Simulation summary

At the DFT-r2SCAN level, Sn2CdBaSe4 [No. 12] shows an average nearest-neighbor distance at the 6-coordinate Ba site of 3.275 Å.